Computed values

formula, space group, case, method, remark, E_surf [J m⁻²]
(001) B2NbNi surface, "Pnma, #62", non-spin-polarized, r²SCAN, -, 2.87
(10-3) Cu2PdTe6 surface, "P2_1/c, #14", -, r2SCAN+rVV10, -, 0.43
(0001) OSn3Zr5 surface, "P6_3/mcm, #193", -, r2SCAN+rVV10, -, 1.64
(130) CsCuSe3Zr surface, "Cmcm, #63", -, r²SCAN, -, 0.32
(001) ordered Ba0.25Sr0.75HfO3 surface, "P4/mmm, #123", -, r²SCAN, -, 1.20
(10-11) BaO6Sb2 surface, "P-31m, #162", -, r²SCAN, -, 0.88
(02-21) BrClPt surface, "R-3m, #166", -, r2SCAN+rVV10, -, 0.18
(131) O9P2Te2 surface, "Cc, #9", -, r²SCAN, -, 0.75
(10-11) GdPtSn surface, "P-62m, #189", -, r²SCAN, -, 1.22
(001) B2CuNb5 surface, "I4/mcm, #140", -, r²SCAN, -, 2.32
(11-1) ordered CdGeAs0.5P1.5 surface, "C2, #5", -, r2SCAN+rVV10, -, 0.81
(112) NdNi2Sn2 surface, "P4/nmm, #129", non-spin-polarized, r²SCAN, -, 1.19
(010) Bi12In3O28Ti surface, "P1, #1", -, r²SCAN, -, 0.63
(103) Al5Pd2Sr surface, "Immm, #71", -, r²SCAN, -, 1.12
(017) CuSi surface, "Immm, #71", -, r²SCAN, perhaps lowered by a distortion, 0.97
(-121) AlBa8F40Rh7 surface, "P-1, #2", -, r²SCAN, -, 0.54
Fe2VAl, Fm-3m, "(331) surface, no spin", r2SCAN+rVV10, -, 3.97
(0001) IrNb2Te6 surface, "P-31m, #162", -, r2SCAN+rVV10, -, 0.18
(001) N5Nb4 surface, "I4/m, #87", -, r²SCAN, -, 1.34
(100) ordered BeHg0.125Cd0.875Ge2P4 surface, "I-4, #82", -, r²SCAN, -, 1.41
(10-4) C4N4PtRb2 surface, "P2_1/c, #14", -, r2SCAN+rVV10, -, 0.20
(110) NTaZr surface, "P4/nmm, #129", -, r²SCAN, -, 2.06
(11-24) AuPbPr surface, "P6_3/mmc, #194", -, r²SCAN, perhaps lowered by a distortion, 0.76
(11-20) Ir13Mn4Nd2 surface, "R3m, #160", -, r²SCAN, -, 2.08